Simulation summary

## CaFe8As24 (Pm-3), (100) surface
r2SCAN meta-GGA results
surface energy per unit area: 0.86 J/m^2

## WFe3Co8Ga4 (P4/mmm)
r2SCAN meta-GGA results
V/N: 11.9 Å³ per atom

## Ti2Ga2N (P-6m2)
r2SCAN meta-GGA results
magnetic moment: 0.00 Bohr magnetons per atom

## KSrAs (P4/nmm)
the relaxation of a second structure type (r2SCAN) results
calculated Eg^KS(half-Heusler) − Eg^KS(initial phase): 0.13 eV
volume difference of the half-Heusler phase relative to the original structure: -5.2 %